Q: What does DFT (PBEsol) give for Fe2SeTe [Pmmn]?
A: The DOS within ~0.2 eV of EF is 0.990 states/eV per atom, the spin polarization P close to the Fermi level is -22.54 % and the maximum local spin moment is 1.612 μ_B.

Task: estimate the DFT (PBE) result for La3Ti2N3O4 [I-4m2] (+1% uniaxial strain along [110]).
Answer: lattice constant a 3.962 Å, c 20.71 Å, mass per unit volume 6.318 g cm⁻³, mean NN distance 2.154 Å, shortest bond length from Ti to its first coordination sphere 1.928 Å and first-shell Ti bond distance (max.) 1.997 Å

Q: What does PBE+D2 give for MnCoOS [Cm] (-1% uniaxial strain along [010])?
A: The maximum local spin moment is 3.604 μ_B.

Task: estimate the DFT (PBE) result for dolomite-type CdMgC2O6 [R-3] (+5.4% shear strain between [1-100] and [0001]).
Answer: energy relative to the unstrained structure 3.651 meV/atom and τ_shear 2.010 GPa

Task: estimate the mBJ result for the scandium gallium oxide ScGa3O6 [Cm] (remark: doubtful).
Answer: hole eff. mass (directional harmonic avg.) 2.829 mₑ

Q: What does DFT (PBEsol) give for the gallium scandium oxide GaScO3 [R32] (remark: doubtful)?
A: The hole eff. mass (directional harmonic avg.) is 1.377 mₑ.

Task: estimate the HSE06@PBE result for rock-salt AgCl [Fm-3m] (started as P21/m).
Answer: computed band gap 2.35 eV
In the lab, it shows a band gap of 3.2 eV (298 K).

Task: estimate the rev-vdW-DF2 result for WReS2Se2 [P-6m2].
Answer: atomic volume 18.8 Å^3/atom